DFT results

Q: What does PBE+D3 give for Cd2Zn2S3Se [Pm]?
A: The ΔEf is -0.75 eV atom⁻¹.

Q: What does PBEsol give for ordered Hf0.75Ti0.25O2 [Cmmm]?
A: The ΔEf is -3.42 eV atom⁻¹.

Task: estimate the LDA result for Ge2Y2Te5 [P-3m1] (remark: doubtful: it includes the strain energy of another functional's geometry).
Answer: ΔEf -0.76 eV atom⁻¹

Q: What does PBEsol give for Ti6AlSiC4 [P-6m2]?
A: The ΔEf is -0.88 eV atom⁻¹.

Q: What does LDA give for PtZnSb2 [P-3m1]?
A: The ΔEf is -0.28 eV atom⁻¹.

Q: What does RPBE give for RhCo [Fd-3m] (remark: doubtful: it includes the strain energy of another functional's geometry)?
A: The ΔEf is 0.06 eV atom⁻¹.

Q: What does PBE+D3(BJ) give for SbNbP2Cl2 [P-6m2]?
A: The ΔEf is -0.31 eV atom⁻¹.

Task: estimate the PBE+D3(BJ) result for BiSbSe2I2 [P21/m].
Answer: ΔEf -0.53 eV atom⁻¹

Q: What does PBE+U give for EuPt2Se3 [P4_12_12]?
A: The ΔEf is -1.03 eV atom⁻¹.

Q: What does r²SCAN+rVV10 give for CoPd2NiGe4 [Pm] (remark: doubtful: it includes the strain energy of another functional's geometry)?
A: The ΔEf is -0.28 eV atom⁻¹.

Q: What does PBEsol give for Na2SrTa2Te7 [I4/mmm]?
A: The ΔEf is -0.37 eV atom⁻¹.

Task: estimate the MACE-MPA-0 (machine-learned potential) result for KLaRu2O6 [I-42m].
Answer: ΔEf -1.82 eV atom⁻¹

Q: What does PET-OMat-S (machine-learned potential) give for TaW2Re [F-43m]?
A: The ΔEf is -0.15 eV atom⁻¹.

Q: What does PET-MAD-S 1.6 (machine-learned potential) give for TiNbAlC [P-6m2]?
A: The ΔEf is -0.75 eV atom⁻¹.

Q: What does PBE give for VW3CN3 [P3m1]?
A: The ΔEf is -0.50 eV atom⁻¹.

Task: estimate the LDA result for Mg2PbPBr3 [P4/mmm].
Answer: ΔEf -1.00 eV atom⁻¹

Task: estimate the LDA result for SnGeSe2 [P4/mmm].
Answer: ΔEf -0.30 eV atom⁻¹

Q: What does PBE give for TiPtNi2Si4 [Pm] (remark: doubtful: it includes the strain energy of another functional's geometry)?
A: The ΔEf is -0.42 eV atom⁻¹.

Q: What does SCAN give for SbBAs2 [P-3m1] (remark: doubtful: it includes the strain energy of another functional's geometry)?
A: The ΔEf is 0.28 eV atom⁻¹.

Q: What does PET-MAD-S 1.6 (machine-learned potential) give for TlGaPAs [Pmm2]?
A: The ΔEf is -0.15 eV atom⁻¹.

Q: What does r²SCAN give for AlGaO3 [R32]?
A: The ΔEf is -2.66 eV atom⁻¹.

Q: What does PW91 give for PdAuSn8 [C222]?
A: The ΔEf is -0.13 eV atom⁻¹.

Task: estimate the PBEsol result for Al5BN3P3 [Cm].
Answer: ΔEf -0.53 eV atom⁻¹

Task: estimate the PBE result for IrNiSi2 [P4mm].
Answer: ΔEf -0.50 eV atom⁻¹

Task: estimate the rev-vdW-DF2 result for CaGeCS [Pmm2].
Answer: ΔEf -0.17 eV atom⁻¹

Q: What does SCAN give for ordered Ba0.5Ca0.5TiO3 [P4/mmm] (remark: doubtful: it includes the strain energy of another functional's geometry)?
A: The ΔEf is -3.45 eV atom⁻¹.

Q: What does PET-OMat-S (machine-learned potential) give for Ta3Ga [Pm-3n]?
A: The ΔEf is -0.09 eV atom⁻¹.

Q: What does rev-vdW-DF2 give for SbBN2 [P-3m1]?
A: The ΔEf is 0.39 eV atom⁻¹.

Task: estimate the PBE+U result for EuHfCu7 [C2/m].
Answer: ΔEf -0.05 eV atom⁻¹

Task: estimate the LDA result for Sn2GeSi [R3m].
Answer: ΔEf 0.17 eV atom⁻¹

Q: What does PBE+D3 give for cristobalite-type BAsO4 [I-4] (remark: doubtful: it includes the strain energy of another functional's geometry)?
A: The ΔEf is -1.67 eV atom⁻¹.

Q: What does PBEsol give for SiIrGe [P6_3/mmc]?
A: The ΔEf is 0.44 eV atom⁻¹.